Calculated properties

formula, symmetry, functional, average QTAIM charge of Ca [e], average QTAIM charge of S [e], average QTAIM charge of F [e]
Ca₃SF₃, "R3̄, rhombohedral", r2SCAN, 1.54, -1.52, -0.88